DFT results

La3MgAlS7 in P63, La on Mg's site, in the growth that favours it most
functional: r2SCAN with HSE06 band edges
remark: further charges may be stable
formation energy at the VBM for charge state +1: -0.36 eV